Computed values

With r2SCAN+SOC, we obtain for a sheet of GeSb2Se2Te2 (+0.75% uniaxial strain along a shortest lattice vector) (remark: doubtful) an electron affinity of 5.8 eV.
Calculations on a sheet of PbS with HSE06 hybrid DFT yield an electron affinity of 2.5 eV.
Calculations on a two-dimensional crystal of ZrHfP₂Cl₂ with DFT (PBEsol) (remark: doubtful) yield an electron affinity of 4.6 eV.
With DFT (PBEsol), we obtain for a two-dimensional crystal of MoSTe (-1% uniaxial strain along a shortest lattice vector) (remark: doubtful) an electron affinity of 4.8 eV.